Computed values

Calculations on an O vacancy near the interface of amorphous Al2O3 on amorphous SiO2 (4.1 Å into the amorphous Al2O3 from interface 2, at a site bonded to 3 Al) with HISS (remark: one site in one model; a metastable level in HSE06; includes a wider rearrangement of the stack; the carrier is trapped on other atoms nearby; not converged with the cell's size; an unsure charge correction; a lower structure may be missing; the same calculation in HSE06 missed its lab check) yield an ε(+2/+1) − E_VBM, a-Al2O3 of 5.32 eV.